Calculated properties

## SiGe (Cm)
GFN1-xTB (tight binding) results
energy per atom referenced to the Pmma atomic arrangement: 2.946 meV atom⁻¹

## ZrNbN₂ (P1̄)
SevenNet-0 (machine-learned potential) results
energy per atom referenced to the Pmma atomic arrangement: -10.16 meV atom⁻¹